Crystal  Symmetry  Case  Functional  Remark  Result
B2 MnV  -  shear strain of +5.4% between the [001] and [110] directions  AM05  doubtful  density of states within about 0.2 eV of the Fermi level 0.370 states/eV per atom
NaCl-type HfB  -  -  DFT (PBEsol)  -  density of states within about 0.2 eV of the Fermi level 0.538 states/eV per atom; mean Fermi velocity 6.875 10⁵ m/s; Drude plasma energy (mean over directions) 7.141 eV; resistivity times mean free path, ρλ (mean over directions) 6.918 10⁻¹⁶ Ω m²
platinum nickel germanide (PtNi3Ge4)  P4/mmm, no. 123  -  LAK  -  density of states within about 0.2 eV of the Fermi level 0.515 states/eV per atom
niobium platinum telluride (NbPtTe4)  P2/m, no. 10  -  DFT (r2SCAN)  -  density of states within about 0.2 eV of the Fermi level 0.608 states/eV per atom
Zr3Ga2  P4/mbm  -  DFT (PBEsol)  -  density of states within about 0.2 eV of the Fermi level 1.108 states/eV per atom
L10 ZnNi  P4/mmm, no. 123  -  WC  -  density of states within about 0.2 eV of the Fermi level 0.313 states/eV per atom; mean Fermi velocity 7.242 10⁵ m/s
TaGe  F-43m  -  DFT (PBEsol)  -  density of states within about 0.2 eV of the Fermi level 0.819 states/eV per atom; mean Fermi velocity 3.809 10⁵ m/s
GeP2Te4  I-4m2, no. 119  -  DFT (PBE)  -  density of states within about 0.2 eV of the Fermi level 0.488 states/eV per atom
lanthanum iron aluminum oxide (La2FeAlO6)  R-3, no. 148  -  rSCAN  doubtful: the run may have ended in a false, metastable or unconverged electronic or spin state  density of states within about 0.2 eV of the Fermi level 0.769 states/eV per atom; spin polarisation near the Fermi level -44.16 %; largest spin moment on one atom 2.267 μB
Cr3Si-type AlMo3  -  -  AM05  -  density of states within about 0.2 eV of the Fermi level 0.427 states/eV per atom
lanthanum titanium nickel sulfide (La2TiNiS6)  Fm-3m, no. 225  -  DFT (PBEsol)  -  density of states within about 0.2 eV of the Fermi level 0.314 states/eV per atom
Sr2FeTaO6  P4/mmm  +1.5% uniaxial strain along [100], other dimensions held  DFT (r2SCAN)  -  density of states within about 0.2 eV of the Fermi level 0.138 states/eV per atom; spin polarisation near the Fermi level -66.94 %; largest spin moment on one atom 4.005 μB; energy relative to the unstrained cell 2.835 meV/atom; uniaxial stress, positive in tension 5.022 GPa